NiAs-type PdSb was studied in r²SCAN, where its N(E_F) equals 0.41 per eV per atom.
Within r²SCAN, LaNi4Sn2 (I4/mcm, no. 140) is found to have a N(E_F) of 0.56 per eV per atom.
LaCr2C2 (I4/mmm, no. 139) was studied in r²SCAN, where its N(E_F) equals 0.41 per eV per atom.
Within r²SCAN, Ca2GaGe3 (Cm) is found to have a N(E_F) of 0.34 per eV per atom.